Calculated properties

DFT (r2SCAN) gives ScCuIn2 (I4/mmm) (remark: metallic, and in good metals electrons carry most of the heat) a bulk over shear modulus of 1.85, a longitudinal sound speed of 4.39 km/s, a transverse sound speed of 2.46 km/s, a mean sound speed of 2.74 km/s, a Debye temperature of 303 K and a minimum lattice thermal conductivity of 0.72 W/(m K).
r2SCAN+U predicts that Na2Ni3O5 (P-1) has a volume of 9.6 Å³ per atom.